First-principles data

Ho3Ni6Si2 [No. 229] | DFT (r2SCAN) | energy of formation: -0.68 eV/atom
Bi3SbO7 [No. 2] | hybrid DFT (HSE06) | energy of formation: -1.25 eV/atom